Simulation summary

Ti₄CoAl₃(010) surface in No. 8, 6.0 Å film | DFT (r2SCAN) | density of states within about 0.2 eV of the Fermi level: 0.903 states/eV per atom
CsRu₂As₂ in No. 139 | DFT (PBEsol) | formation energy: -0.4 eV per atom
AuCu₅(101̄0) surface in No. 189, 15.6 Å film | HSEsol | theoretical band gap: 0.0 eV
tetragonal SrHfO3 in I4/mcm | B1WC | theoretical widest gap near the Fermi level: 5.450 eV | theoretical gap between filled and empty levels: 5.450 eV [expt.: SrHfO3 (cubic perovskite, Pm-3m): band gap 6.1 eV]